Calculated properties

When La2 Pt4 Sb1 Si3 [P-4m2, tetragonal] is calculated with r2SCAN meta-GGA, the colour CIELAB (L*) is 74, the colour CIELAB (a*) is 2, the colour CIELAB (b*) is 3 and the colour CIELAB (C*) is 3.
When Ge2 Sc2 Zn1 [P4/mbm, tetragonal] is calculated with r2SCAN meta-GGA, the colour CIELAB (L*) is 75, the colour CIELAB (a*) is 0.00, the colour CIELAB (b*) is -3 and the colour CIELAB (C*) is 3.
We ran r2SCAN meta-GGA on La2 Li1 Pt4 Si3 [P-4m2, tetragonal] and found that its colour CIELAB (L*) is 74, its colour CIELAB (a*) is 1, its colour CIELAB (b*) is 8 and its colour CIELAB (C*) is 9.
When BaScBi2 [C2/m] is calculated with r2SCAN+rVV10, the colour CIELAB (L*) is 71, the colour CIELAB (a*) is -2, the colour CIELAB (b*) is 5 and the colour CIELAB (C*) is 5.
When Al3 Ba4 Si5 [P-6m2, hexagonal] is calculated with r2SCAN meta-GGA, the colour CIELAB (L*) is 65, the colour CIELAB (a*) is 1, the colour CIELAB (b*) is -3 and the colour CIELAB (C*) is 4.
We ran r2SCAN meta-GGA on HfPt9Al2 [P4/mmm] and found that its colour CIELAB (L*) is 82, its colour CIELAB (a*) is -1, its colour CIELAB (b*) is -2 and its colour CIELAB (C*) is 2.
When Cu1 Ni2 Si4 [R-3m, rhombohedral] is calculated with r2SCAN meta-GGA, the colour CIELAB (L*) is 76, the colour CIELAB (a*) is -4, the colour CIELAB (b*) is 1 and the colour CIELAB (C*) is 4.
We ran r2SCAN meta-GGA on Sr2Ga3Al4Si [P-4m2] and found that its colour CIELAB (L*) is 81, its colour CIELAB (a*) is 0.00, its colour CIELAB (b*) is -3 and its colour CIELAB (C*) is 3.
When Al2 Mg1 [Fd-3m, cubic] is calculated with r2SCAN meta-GGA, the colour CIELAB (L*) is 94, the colour CIELAB (a*) is -1, the colour CIELAB (b*) is 0.00 and the colour CIELAB (C*) is 1.
When Al1 Ba1 Pd1 [Pbcm, orthorhombic] is calculated with r2SCAN meta-GGA, the colour CIELAB (L*) is 81, the colour CIELAB (a*) is -2, the colour CIELAB (b*) is 9 and the colour CIELAB (C*) is 9.
We ran r2SCAN+rVV10 on SrAgCl4 [Pmmn] and found that its colour CIELAB (L*) is 50, its colour CIELAB (a*) is 9, its colour CIELAB (b*) is 33 and its colour CIELAB (C*) is 34.
When Cu2 Hf1 Zn2 [Pmmn, orthorhombic] is calculated with r2SCAN meta-GGA, the colour CIELAB (L*) is 78, the colour CIELAB (a*) is 2, the colour CIELAB (b*) is 9 and the colour CIELAB (C*) is 9.
When Hf3 N2 [R3m, rhombohedral] is calculated with r2SCAN meta-GGA, the colour CIELAB (L*) is 74, the colour CIELAB (a*) is 2, the colour CIELAB (b*) is 16 and the colour CIELAB (C*) is 16.
When Au2 Ca5 Ge1 [I4/mcm, tetragonal] is calculated with r2SCAN meta-GGA, the colour CIELAB (L*) is 78, the colour CIELAB (a*) is 0.00, the colour CIELAB (b*) is 5 and the colour CIELAB (C*) is 5.
When PdAsTe4 [P2/m] is calculated with r2SCAN+rVV10, the colour CIELAB (L*) is 80, the colour CIELAB (a*) is 2, the colour CIELAB (b*) is 0.00 and the colour CIELAB (C*) is 2.
When ZrTaCo2 [Amm2] is calculated with r2SCAN meta-GGA, the colour CIELAB (L*) is 79, the colour CIELAB (a*) is 2, the colour CIELAB (b*) is 0.00 and the colour CIELAB (C*) is 2.